Calculated properties

* near-interface H interstitial in the m-ZrO2(001)/a-SiO2 stack, 0.9 Å inside a-SiO2 from interface 1, coordinated by 1 O (q = +1) or 1 Si (q = -1): HISS (remark: one site in one model; shallow levels aren't counted; includes a wider rearrangement of the stack; its depth differs with its charge) most stable charge state for EF at the valence band maximum of monoclinic ZrO2 1 e, stable charge state at EF = E_CBM of monoclinic ZrO2 -1 e